LaCr₃O₆ (space group Cmcm), temperature: 600 by Boltzmann equation in r2SCAN+U => mean relative phonon linewidth at 600 K (BTE, r2SCAN+U) 1.42 %, off-diagonal share of the phonon thermal conductivity at 600 K in an r2SCAN+U BTE calculation 3.73 %
V₂SiO₄ (space group Fd-3m), temperature: 600 by Boltzmann equation in r2SCAN+U => mean relative phonon linewidth at 600 K (BTE, r2SCAN+U) 1.88 %, off-diagonal share of the phonon thermal conductivity at 600 K in an r2SCAN+U BTE calculation 4.82 %